Calculated properties

[ωB97M-V//ωB97X-D3(BJ)] the gas-phase dissociative electron attachment e⁻ + Sb(CF3)2 → Sb(CF3)⁻ + CF3 (remark: not checked against measurements): thermodynamic threshold (T = 0 K) = 0.37 eV
[DFT-HSE06] β-silicon nitride, Ag_Si center, in its lowest form at each charge (remark: the supercell may bias an open shell's anisotropy; not checked against measurements): strain derivative of the defect formation energy, dE_f/dε, for biaxial tension in the (001) plane, q = -2, EF at the VBM = -318 meV/%, strain derivative of the defect formation energy for uniaxial stress along [100] (tensile strain positive), charge state -2, EF at the VBM, minimum over defect orientations = -155 meV/%, max. dE_f/dε over orientations (uniaxial stress ∥ [100], tensile ε > 0, q = -2, EF = E_VBM) = -9 meV/%
[BEEF-vdW on rescaled rev-vdW-DF2 geometries] interstitial F in the subsurface of Al/Sc-terminated Al3Sc(111), 1.1 F atoms/nm², most stable site 2.15 to 4.3 Å deep (remark: the same calculation in rev-vdW-DF2 missed its lab check on pure metals): F absorption energy relative to gas-phase HF − ½ H2 (negative = exothermic) = 0.55 eV, energy difference ΔE with respect to F at the surface adsorption site = 2.33 eV
[r2SCAN-D4//PBE0-D3(BJ)] the gas-phase reaction CF3I → CF2I + F: bond strength as the dissociation enthalpy at T = 298 K = 484.0 kJ mol⁻¹
[PBEsol on HSE06 geometries] rutile (titanium dioxide), Mg_Ti center, charge -1, spin 1/2, about Cs symmetry (remark: this charge is never the stable one): total net spin on magnesium atoms = 0.00 electrons, total net spin on oxygen atoms = 1.10 electrons, total net spin on titanium atoms = -0.09 electrons
[LAK on r2SCAN geometries] amorphous In-Ga oxide (In:Ga = 1:5), O atom (bonded to 3 Ga; 2.90 Å from the defect) at interstitial H (charge -1; as H on metal; nearest metals Ga at 1.6 Å, Ga at 2.6 Å, Ga at 3.1 Å, Ga at 3.2 Å and Ga at 3.3 Å) (remark: such values missed their lab check; a learned potential made the glass; usually not the lowest form at this charge): ¹⁷O quadrupole coupling constant (C_Q) = 4.31 MHz
[RPBE on r2SCAN geometries] PtSi (platinum silicide) [Pnma, #62], glide by [010] on the (101) slip plane, between atomic planes 1.53 Å apart, axes b < a < c (remark: not checked against measurements): unstable stacking fault energy γ_usf with in-plane relaxation also allowed = 532 mJ/m²
[r2SCAN with HSE06 band edges] cubic aluminum arsenide, C_i center (remark: a lower state may be missing): zero-phonon line for electron capture in charge state +1 = 1.50 eV, E_rel (e⁻ capture at q = +1) = 0.25 eV, average phonon energy for electron capture in charge state +1 = 55 meV, classical barrier for nonradiative electron capture in the +1 charge state = 1.58 eV, free-to-bound emission linewidth at 300 K (electron capture in charge state +1) = 0.31 eV
[r2SCAN+rVV10] glassy Y2Si2O7, reaction Si-O + H2O → Si-OH + H-O of one molecule with one Si-O bond, at one 1.64 Å bond picked as typical, with the attacked Si bonded to 4 O, and the leaving O to 1 Si and 2 Y at angles of 97° and 124° to the bond, in the product (remark: a learned potential made the glass; other bonds change too): net atomic charge on the attacked Si (Bader) = 3.22 e, net atomic charge of the leaving O from Bader analysis = -1.38 e, q_Bader(O of the molecule) = -1.47 e, net atomic charge of the transferred H from Bader analysis = 0.64 e
[harmonic transition-state theory on rev-vdW-DF2] elementary step W(C2H5)F* + * → W(C2H5)* + F* on W(110) (remark: this method missed its lab check on barriers): base-10 logarithm of the forward reaction rate constant in s⁻¹ at 200 °C = 1.2, base-10 logarithm of the forward reaction rate constant in s⁻¹ at 300 °C = 3.2, base-10 logarithm of the forward reaction rate constant in s⁻¹ at 400 °C = 4.6, log10 of the site-normalized backward rate constant in s⁻¹ at unit coverages, 300 °C = 10.6
[r2SCAN-D4//ωB97X-D3(BJ)] gas-phase dissociative ionization e⁻ + PtMe3(OH) → PtMe3 + OH⁺ + 2 e⁻ (remark: not checked against measurements): thermodynamic threshold (T = 0 K) = 16.06 eV
[r2SCAN+rVV10] amorphous WO3 with 4.1 OH/nm² (model of the native oxide on W), reaction O-H* + MoO2Cl2 → O-MoO2Cl* + HCl at a full inhibitor layer of acetic acid (bound by AcOH + OH* → C2H3O2* + H2O; 3.4 per nm²), 1.46 nm² cell (remark: an unconfirmed saddle; one patch of a glass that a learned potential made): atoms-in-molecules (AIM) charge of the reacting H atom at the transition state = 0.49 e, atoms-in-molecules (AIM) charge of the reacting Mo atom at the transition state = 2.57 e, atoms-in-molecules (AIM) charge of the reacting Cl atom at the transition state = -0.48 e
[DFT-PBEsol] magnesium- and titanium-codoped wurtzite GaN, with 25% and 25% of cation sites occupied, respectively, stress-free, one quasi-random Ga24Mg12Ti12N48 cell (remark: the same calculation in r2SCAN+rVV10 missed its lab check): electronic dielectric constant in the basal plane = 6.40, ε∞ parallel to c = 6.67
[DFT-HSE06] N on O's site in amorphous In-Ga-Zn oxide (In:Ga:Zn = 4:2:3), at an O site originally bonded to Ga at 1.88 Å, Zn at 2.05 Å, Zn at 2.06 Å, In at 2.41 Å (remark: a learned potential made the glass; not checked against measurements, and a related check on crystals missed; one site in one model): O vacancy filling energy relative to ½N2 (q = 0 empty, q = -1 filled, EF at the CBM, negative if exothermic) = -0.67 eV, O vacancy filling energy relative to ½N2 (q = +2 empty, q = -1 filled, EF at the CBM, negative if exothermic) = -1.11 eV
[LAK ΔSCF on r2SCAN geometries] amorphous indium zinc oxide with an atomic In:Zn ratio of 2:1, In atom (neighbours O at 2.07, 2.07, 2.20, 2.23, 2.35 and 2.38 Å; nearest metal Zn at 3.21 Å; 2.74 Å from the defect) at interstitial H (charge +1; as a hydroxyl; nearest metals In at 2.6 Å, Zn at 2.6 Å, In at 2.7 Å, In at 3.1 Å and In at 3.2 Å) (remark: not checked against measurements; a learned potential made the glass; includes a lasting rearrangement of the glass; without the cell's charged background, about 0.2 eV higher per unit of positive charge): core-electron binding energy shift ΔCEBE of In 3d from the In mean in the defect-free film = -0.04 eV
[rev-vdW-DF2] H-terminated 4H-SiC(0001) (one H per surface Si atom), band of the symmetric Mo-O stretch of O bonded to Mo (one mode per cell) at the reacting site after the step Si-H* + MoO2Cl2 → Si-MoO2Cl* + HCl, 1.0 nm² cell (remark: the product may have lower forms): harmonic vibrational frequency = 994 cm-1
[r2SCAN+rVV10] lead-doped Hf0.5Zr0.5O2 in the polar Pca2_1 phase, Pb on 9.38% of cation sites with compensating V_O on 4.69% of O sites, stress-free, one quasi-random Zr15Hf14Pb3O61 cell, uniform polarization reversal with the polar and spacer layers swapping roles: average anion displacement relative to the cations = 0.477 Å, effective charge of an anion over its travel = -1.95 e
[detailed balance with unit sticking on optB88-vdW//rev-vdW-DF2] SiBr3CH3 adsorbate on the silicon-terminated (111) face of TiSi2 in the C54 structure (remark: the same calculation in rev-vdW-DF2 missed its lab check on binding energies): log10 k_des(200 °C) in s⁻¹ = 11.2, log10 k_des(300 °C) in s⁻¹ = 12.1, log10 k_des(400 °C) in s⁻¹ = 12.7
[r2SCAN+rVV10] fluorine-functionalized amorphous SiO2 at a coverage of 4.1 F/nm², reaction F* + SiMe3(NMe2) → NMe2* + SiMe3F (SiMe3(NMe2) = (dimethylamino)trimethylsilane), 1.45 nm² cell (remark: one patch of a glass that a learned potential made; the slab has a lower form): atoms-in-molecules (AIM) charge of the reacting F atom at the transition state = -0.90 e, atoms-in-molecules (AIM) charge of the reacting N atom at the transition state = -1.52 e
[scalar-relativistic ωB97M-V] isolated system of one neutral calcium atom and one neutral cobalt atom, lowest electronic state found, relative to the separate atoms (remark: not checked against measurements): potential energy of interaction with the atoms 0.5 Å apart = 1020.8 eV, potential energy of interaction with the atoms 0.6 Å apart = 536.3 eV, potential energy of interaction with the atoms 0.7 Å apart = 289.1 eV, potential energy of interaction with the atoms 0.8 Å apart = 164.2 eV, potential energy of interaction with the atoms 0.9 Å apart = 97.59 eV, potential energy of interaction with the atoms 1 Å apart = 59.52 eV
[optB88-vdW//rev-vdW-DF2] SiOH_ad → OH_ad + Si_ad on Si-terminated Mo3Si (110) (remark: the same calculation in rev-vdW-DF2 missed its lab check): activation energy from the adsorbed reactant = 0.48 eV
[HSE06 on r2SCAN geometries] amorphous gallium zinc oxide with an atomic Ga:Zn ratio of 1:2, Zn atom (bonded to 4 O; 3.94 Å from the defect) at interstitial H (charge +1; as a hydroxyl; nearest metals Zn at 2.3 Å, Zn at 2.4 Å, Ga at 2.5 Å, Zn at 2.5 Å and Zn at 2.6 Å) (remark: such values missed their lab check; a learned potential made the glass): C_Q(⁶⁷Zn) = 23.7 MHz
[HSE06-D3//r2SCAN+rVV10] NF3 on fluorinated monoclinic HfO2(001) with F_br at 7.6 nm⁻², coverage 0.95 per nm², reacted: split into NO (with O from the surface, unbound) and 3 × F (on Hf), 3 F-N bonds opened (remark: not checked against measurements; one of several forms of this termination; the surface is metastable, as it has a lower form; other products may be lower): reactive chemisorption energy, gas-phase reference (negative = exothermic) = -4.45 eV
[ωB97M-V//ωB97X-D3(BJ)] the gas-phase dissociation AcOMe⁺ → OAc⁺ (rearranged) + CH3, parent molecule: methyl acetate (remark: not checked against measurements): dissociation energy D_0 = 1.32 eV
[B2GP-PLYP-D3(BJ)//ωB97X-D3(BJ)] gaseous Ir(NMe2), name: (dimethylamido)iridium (remark: not checked against measurements; a ground state's spin is unsure): IP_ad = 7.16 eV
[HSE06 on r2SCAN geometries] non-crystalline In–Ga–Zn oxide with [In]:[Ga]:[Zn] = 1:3:2, Ga atom (neighbours O at 1.89, 1.90 and 1.91 Å; nearest metal Zn at 2.99 Å; 1.64 Å from the defect) with the most spin in its sphere at an O vacancy (charge +1; the missing O was bonded to 1 In, 1 Ga and 2 Zn; nearest metals Ga at 1.6 Å, Zn at 1.9 Å, Zn at 2.3 Å, In at 2.7 Å and Ga at 3.5 Å) (remark: not checked against measurements; a learned potential made the glass; this method's Ga and In couplings were 30 to 70% too small in two measured radicals; the isotropic part lacks core polarization; this form is never the stable one in HSE06): ⁶⁹Ga isotropic hyperfine coupling constant = 2812 MHz, gallium-69 principal hyperfine value of least magnitude = 2732 MHz, intermediate-magnitude principal value of the ⁶⁹Ga hyperfine tensor = 2736 MHz, ⁶⁹Ga hyperfine coupling Azz (largest-magnitude principal value) = 2967 MHz
[r2SCAN+rVV10] Ru(0001), with a quarter layer of O in hcp hollows (2×2), reaction SiH3(NiPr2) → SiH3* + NiPr2* (dissociative adsorption), 1.01 nm² cell: ΔE_ZPE of the intrinsic activation barrier (adsorbed state → TS) = -0.12 eV, difference in zero-point energy between the transition state and the separated reactants = -0.13 eV, zero-point correction to E_ads before reaction = 0.00 eV
[r2SCAN with semicore states] amorphous indium gallium oxide with an atomic In:Ga ratio of 1:1, O atom (bonded to 3 In and 1 Ga at 2.12 to 2.22 Å), defect-free, quenched sample 3 (remark: such values missed their lab check; a learned potential made the glass): ¹⁷O quadrupole coupling constant (C_Q) = 3.19 MHz
[DFT (LDA)] polar orthorhombic (Pca21) HfO2 with La on 3.12% of the cation sites, Gd on 3.12% of the cation sites and compensating vacancies on 1.56% of the O sites, stress-free, one quasi-random Hf30LaGdO63 cell (remark: not checked against measurements): ⟨ε∞⟩ = 5.13
[DD-RSH-CAM] quartz-type germanium dioxide, W_i center (remark: this charge state isn't settled): d_min(W–O), q = +5 = 1.80 Å, d_min(W–O), q = +4 = 1.67 Å, d_min(W–O), q = +2 = 1.73 Å
[optB88-vdW//rev-vdW-DF2] the reaction cyclo[C(CHCH2)CHCHCHCH]* → cyclo[C(CCH2)CHCHCHCH]* + H* on Al/Ir-terminated IrAl(110) (remark: the same calculation in rev-vdW-DF2 missed its lab check): activation energy from the adsorbed reactant = 1.15 eV
[transition-state theory on r2SCAN+rVV10 with rev-vdW-DF2's prefactor] Cu adatom on bare RuO2(110) (remark: this method missed its lab check on barriers; the slab's magnetism may be an artefact): hop frequency per pathway in the easiest direction at 25 °C = 5.1e+08 s⁻¹, hop frequency per pathway in the easiest direction at 100 °C = 2.8e+09 s⁻¹, hop frequency per pathway in the easiest direction at 250 °C = 2e+10 s⁻¹, hop frequency per pathway in the easiest direction at 400 °C = 6e+10 s⁻¹